Computed values

1. gaseous SiF2(OiPr), name: difluoro(isopropoxo)silicon: binary-encounter-Bethe (BEB) theory on G0W0 levels//ωB97X-D3(BJ) (remark: this method missed its lab check) maximum total EI cross section 14.6 Å²
2. reaction Ir(EtCp)(chd)* + H* → Ir(chd)* + EtCpH* on Ir(211), EtCpH: 1-ethylcyclopentadiene, chd: 1,3-cyclohexadiene: RPBE//rev-vdW-DF2 (remark: an adsorbate's ring lies on the surface, and has nearly left its metal; close to its periodic image, so may depend on the cell's size; a lower path, on which other bonds change too, may exist; a much lower path may exist; only an estimate, as no saddle converged) E_a relative to separately adsorbed reactants 2.04 eV
3. As2Se3 (C2/m), substitutional Nb on the As site (Nb_As), Wyckoff position 4i, 6-fold coordinated by Se, average bond length 2.68 Å: r2SCAN+rVV10 with HSE06 band edges (remark: a charge may not be stable; this method missed its lab check) minimum stable charge q_min -2 e
4. Zn2SnO4 (P4122), Ni on Sn's site, in the growth that favours it most, with chemical potentials relative to the elements of -1.42 eV for Ni and -3.41 eV for Sn: r2SCAN with HSE06 band edges (remark: not checked against measurements) defect formation energy of the +1 charge state for E_F at the valence band edge 1.15 eV, defect formation energy of the 0 charge state for E_F at the valence band edge 1.09 eV, defect formation energy of the -1 charge state for E_F at the valence band edge 3.35 eV, defect formation energy of the -2 charge state for E_F at the valence band edge 6.20 eV, E_form (E_F at midgap) 1.09 eV
5. a-HfO2/a-SiO2 capacitor with TiN(001) top and bottom electrodes and an extra 1.7 O atoms per nm², Ti atom (bonded to 6 N at 1.72 to 2.54 Å; bonded to the added N; 0.4 Å outside the electrode's outer plane against the amorphous SiO2) at N on O's site (2.1 Å into the amorphous SiO2 from the electrode's outer plane) in a stack: PBEsol ΔSCF on r2SCAN geometries (remark: atoms' shifts narrowly missed their lab check; one small model of the interface; the stack has a lower, rebuilt form) Ti 2p3/2 BE (vs. E_F, calibrated to one measured line) 455.66 eV, Ti 2p core-electron binding energy (CEBE) minus its mean inside the electrode without the defect 0.08 eV, initial-state (IS) core-level shift ΔE_IS of Ti 2p, with the mean binding energy inside the electrode of the defect-free system taken as zero -0.63 eV, final-state (FS) part of the titanium 2p photoemission shift from the average line inside the electrode before the defect is introduced 0.71 eV
6. hydroxylated α-cristobalite SiO2(101) (single silanols, 4.9 OH/nm²), reaction O-Ti(OEt)3* + H2O → O-Ti(OH)(OEt)2* + EtOH (co-reactant's ligand exchange; following O-H* + Ti(OEt)4 → O-Ti(OEt)3* + EtOH; the grafted Ti is bonded to one O of the surface), 1.63 nm² supercell: HSE06-D3(BJ)//r2SCAN+rVV10 with a ωB97M-V cluster correction (remark: r2SCAN+rVV10 missed its lab check on barriers) energy barrier relative to the adsorbed reactants 0.45 eV, energy of the activated complex with the isolated reactants taken as zero -0.22 eV, reverse barrier from the adsorbed products 0.37 eV, effective activation barrier E_eff (maximum height of any state above any preceding state, desorption included) 1.00 eV
7. MgO, N–Na complex (N_O–Na_Mg), charge -1, spin 1/2, about C4v symmetry, nucleus: O with 6 Mg at 2.09 to 2.14 Å, 2.94 Å from the atom with the most spin, mean of 4 alike: HSE06 ¹⁷O A-tensor eigenvalue of smallest magnitude -1.72 MHz, ¹⁷O principal hyperfine coupling constant (middle by magnitude) -1.74 MHz, principal component of A(¹⁷O) with the largest absolute value -11.0 MHz, core-polarisation term of the isotropic ¹⁷O HFCC 2.28 MHz
8. Ti(CH3)2* dissociation into Ti(CH3)* and CH3* on the Si/Ti-terminated Ti5Si3(0001) surface: harmonic transition-state theory on rev-vdW-DF2 (remark: this method missed its lab check on barriers; the program warned about an electronic state) 200 °C forward rate constant, log10(k/s⁻¹) 6.0, 300 °C forward rate constant, log10(k/s⁻¹) 7.1, 400 °C forward rate constant, log10(k/s⁻¹) 7.9, log10 of the backward rate constant in site⁻¹ s⁻¹ at 300 °C and unit coverages 2.8
9. reaction NiCp(NO)* → Ni(cyclo[CCHCHCHCH])(NO)* + H* on Ni-terminated δ-Ni2Si(100) (axes b < a < c) precovered with 7.6 H per nm², surface cell area 1.05 nm²: RPBE//rev-vdW-DF2 (remark: the layer rearranges into a higher form than its reference, and a lower one may exist; the barrier may be too high, as the path starts above the reactants' lowest state) forward activation barrier from the adsorbed reactant 1.54 eV
10. 4H-SiC, C-on-Si antisite complexed with substitutional vanadium on the Si site, 4H polytype, charge -1, spin 1, on the quasi-cubic site of Si and the quasi-cubic site of Si, about C1 symmetry, nucleus: Si with 4 C at 1.83 to 1.90 Å, 3.13 Å from the atom with the most spin: DD-PBE0 on HSE06 geometries (remark: the isotropic part lacks core polarization) isotropic hyperfine constant a(²⁹Si) -21.4 MHz, A_dip(²⁹Si) (A∥ = A_iso + 2A_dip) -0.91 MHz
11. single Ta adatom on the Re(0001) surface: RPBE (remark: the same calculation in r2SCAN+rVV10 missed its lab check on metal adatoms) adsorption energy relative to the free atom (negative = bound) -6.493 eV
12. amorphous In-Ga-Zn-O (In:Ga:Zn = 1:3:2), O atom (bonded to 1 In, 2 Ga and 1 Zn; 3.31 Å from the defect) at an O vacancy with one H 3.9 Å away (charge -1; as H on metal; the missing O was bonded to 2 Ga and 1 Zn; the metals nearest to the vacant site are Zn at 1.2 Å, Ga at 1.8 Å, Ga at 2.2 Å, Zn at 3.1 Å and Zn at 3.6 Å): r2SCAN (remark: not checked against measurements; a learned potential made the glass; metals trap two of the electrons, and in HSE06 such forms are almost never as stable as charge +1; includes a lasting rearrangement of the glass; without the cell's charged background, about 0.2 eV higher per unit of positive charge; with the core hole its sign may differ) O 1s binding energy shift without final-state effects, relative to the O average in the defect-free film 0.01 eV, initial-state O 1s core-level shift (CLS) from the same atom's binding energy in the pristine structure -0.13 eV